DFT results

Cu3Au-type MnNi3, -2% axial strain in the [110] direction | TPSS | electronic DOS in a window of about ±0.2 eV centered on the Fermi energy 0.849 states/eV per atom | Fermi velocity averaged over the Fermi surface 2.968 10⁵ m/s | spin polarisation of the electronic states near the Fermi level 4.25 % | maximum local spin moment 3.307 μ_B; vs measured: unstrained MnNi3 (Pm-3m): ordered moment 3.2 μB (for Mn, ordered alloy)